Computed values

With r2SCAN, we obtain for NiSi2 in Fm-3m (fluorite-type structure, in tension along [111], other stresses relaxed) (remark: past the first instability in r2SCAN) a distance between the Si-Si neighbours that the load stretches most (at 27.5% tensile strain) of 3.391 Å, a distance between the Si-Si neighbours that the load stretches most (at 30% tensile strain) of 3.430 Å and a distance between the Si-Si neighbours that the load stretches most (at 32.5% tensile strain) of 3.455 Å.